Calculated properties

Si-Br acid hydrolysis of Si(SiH₃)₃-Br with H₃O⁺ (halogen-etched Si cluster model, aqueous), 6 additional explicit water molecules, 1 M etchant, associative mechanism
functional: ωB97M-V/SMD//B3LYP-D4
remark: this method missed its lab check; probably too high, as the hydronium must stay beside the bond
gas-phase electronic part of the Gibbs energy barrier at 25 °C: 139.1 kJ/mol
continuum solvation part of the Gibbs energy barrier at 25 °C: -167.1 kJ/mol
zero-point part of the Gibbs energy barrier at 25 °C: 5.4 kJ/mol
thermal enthalpy part of the Gibbs energy barrier at 25 °C: -3.3 kJ/mol
entropic (-TΔS) part of the Gibbs energy barrier at 25 °C: 62.5 kJ/mol